First-principles data

At the PBEsol + Landauer transport level, a Σ = 5 (210)/[001] symmetric tilt grain boundary of FCC Ir (remark: the same calculation in r2SCAN missed its lab check) shows a RA product of 0.450 fΩ m², a 1 − T̄ (T̄ = mean electron transmission probability) of 48.2 % and a Landauer conductance per unit area of 1.070 ×10¹⁵ S/m².
According to r²SCAN + Landauer transport, the asymmetric 93° grain boundary (-1 -1 0)/(4 0 1) in C49 ZrSi2 (remark: this method missed its lab check on pure metals' clean boundaries) has a RA product of 5.40 fΩ m², a mean electron reflection probability for incidence from the (-1 -1 0) grain of 62.4 %, a mean electron reflection probability for incidence from the (4 0 1) grain of 63.1 % and a Landauer conductance per unit area of 0.1163 ×10¹⁵ S/m².
At the PBEsol + spin-orbit coupling + Landauer transport level, the Σ41 (540)[001] symmetric tilt grain boundary in bcc W (remark: the same calculation in r2SCAN missed its lab check) shows a RA product of 0.943 fΩ m², a 1 − T̄ (T̄ = mean electron transmission probability) of 41.8 % and a Landauer conductance per unit area of 0.4431 ×10¹⁵ S/m².
At the PBEsol + spin-orbit coupling + Landauer transport level, the Ir-rich antiphase boundary on (1 0 0) with displacement vector 1/2[1 -1 1] in CsCl-type IrAl (remark: the same calculation in r2SCAN missed its lab check on pure metals' clean boundaries) shows a RA product of 18.2 fΩ m², a 1 − T̄ (T̄ = mean electron transmission probability) of 85.5 % and a Landauer conductance per unit area of 0.04692 ×10¹⁵ S/m².